First-principles data

- monoclinic Hg$_4$STe$_2$Se (space group Cm, No. 8): Stillinger-Weber (force field) compression modulus 49 GPa